Computed values

Sn3GeSi8 (Cm), -2.25% uniaxial strain along [001]
functional: LDA
density of electronic states g(E) within roughly 0.4 eV on either side of the Fermi level: 0.107 states/eV per atom
strain energy: 3.967 meV atom⁻¹
axial stress under uniaxial loading (tensile positive): -2.359 GPa